monoclinic CsCo3O6 (C2/m) by r2SCAN+U -> net spin moment 0.00 μ_B/atom
PrMnCoSi2 (I-4m2) by r2SCAN (remark: 4f moments left out) -> net spin moment 0.00 μ_B/atom